When CaCo₇Si₃ (P4/nmm) is calculated with r2SCAN meta-GGA (remark: the magnetic order is undecided), the net moment is 0.81 μB per atom.
When NaCa3SiS3 (Pban) is calculated with HSE06 hybrid DFT, the calculated band gap is 1.28 eV.
We ran HSE06 hybrid DFT on MgAl₂₈O₄₂ (P3) and found that its calculated band gap is 2.43 eV.
We ran r2SCAN meta-GGA on W₂FeNiB₂ (Pmn2₁) and found that its net moment is 0.00 μB per atom.
When Ba₃ZnRuIrO₉ (P-3m1) is calculated with HSE06 hybrid DFT, the calculated least direct gap is 1.33 eV.
We ran r2SCAN+U on the double perovskite La₂MgMnO₆ (100) surface and found that its surface energy is 1.49 J/m².
We ran G0W0@r2SCAN on Li2Ca(CO3)2·2H2O (P21/c) and found that its calculated band gap by G0W0 is 8.84 eV.
When CoNiPt2 (P4/mmm) is calculated with r2SCAN meta-GGA, the net moment is 0.95 μB per atom.